First-principles data

the gas-phase reaction HfCl3(NEtMe) → HfHCl3 + MeN=CHMe by PBE0-D3(BJ) -> magnitude of the transition state's imaginary frequency 235 cm-1, C-H distance in the transition state (breaking bond) 2.025 Å, Hf-N distance in the transition state (breaking bond) 2.299 Å, Hf-H distance in the transition state (forming bond) 1.872 Å
gas-phase reaction Ru(EtCp)Et(CO)2 + H2 → Ru(EtCp)H(CO)2 + C2H6 by PBE0-D3(BJ) -> magnitude of the transition state's imaginary frequency 1025 cm-1, H-H distance in the transition state (breaking bond) 1.116 Å, Ru-C distance in the transition state (breaking bond) 2.261 Å, C-H distance in the transition state (forming bond) 1.480 Å, Ru-H distance in the transition state (forming bond) 1.687 Å
gas-phase reaction In(vinyl)Cl2 → InHCl2 + C2H2 by PBE0-D3(BJ) -> magnitude of the transition state's imaginary frequency 959 cm-1, C-H distance in the transition state (breaking bond) 1.768 Å, In-C distance in the transition state (breaking bond) 2.296 Å, In-H distance in the transition state (forming bond) 1.819 Å
gas-phase reaction GeCl3(OiPr) → GeCl3(OH) + propene by PBE0-D3(BJ) -> magnitude of the transition state's imaginary frequency 1243 cm-1, C-H distance in the transition state (breaking bond) 1.242 Å, O-C distance in the transition state (breaking bond) 2.183 Å, O-H distance in the transition state (forming bond) 1.458 Å
gas-phase reaction SiH3CH3 → CH4 + SiH2 by PBE0-D3(BJ) -> magnitude of the transition state's imaginary frequency 1224 cm-1, Si-C distance in the transition state (breaking bond) 2.243 Å, Si-H distance in the transition state (breaking bond) 1.511 Å, C-H distance in the transition state (forming bond) 1.517 Å
the gas-phase reaction SiMe3(NC4H8) + HF → SiMe3F + pyrrolidine, NC4H8: pyrrolidino by PBE0-D3(BJ) -> magnitude of the transition state's imaginary frequency 236 cm-1, F-H distance in the transition state (breaking bond) 1.403 Å, Si-N distance in the transition state (breaking bond) 1.880 Å, N-H distance in the transition state (forming bond) 1.086 Å, Si-F distance in the transition state (forming bond) 2.244 Å
the gas-phase reaction Be(NMe2)2 → BeH(NMe2) + MeN=CH2 by PBE0-D3(BJ) -> magnitude of the transition state's imaginary frequency 215 cm-1, C-H distance in the transition state (breaking bond) 2.068 Å, Be-N distance in the transition state (breaking bond) 1.781 Å, Be-H distance in the transition state (forming bond) 1.406 Å